Simulation summary

* zinc-blende GaAs, Si dopant on a Ga site next to a vacant As site (Si(Ga)–Va(As)), in its lowest form at each charge: DD-r²SCAN relaxation volume (charge 0) -16.7 Å³, slope of the formation energy with tensile biaxial strain in the (001) plane (charge 0, minimum over orientations) 42 meV/%, slope of the formation energy with tensile biaxial strain in the (001) plane (charge 0, maximum over orientations) 184 meV/%, slope of the formation energy with tensile strain under uniaxial stress along [110] (charge 0, minimum over orientations) -7 meV/%, slope of the formation energy with tensile strain under uniaxial stress along [110] (charge 0, maximum over orientations) 166 meV/%
* wurtzite ZnO, Au dopant on a Zn site (Au(Zn)), in its lowest form at each charge: DD-r²SCAN (remark: not checked against measurements) relaxation volume (charge +1, Fermi level at the valence band top) 11.4 Å³, relaxation volume (charge +1, Fermi level at the conduction band bottom) 13.9 Å³, slope of the formation energy with tensile biaxial strain in the (001) plane (charge +1, Fermi level at the valence band top) -246 meV/%, slope of the formation energy with tensile strain under uniaxial stress along [100] (charge +1, Fermi level at the valence band top, minimum over orientations) -121 meV/%, slope of the formation energy with tensile strain under uniaxial stress along [100] (charge +1, Fermi level at the valence band top, maximum over orientations) -41 meV/%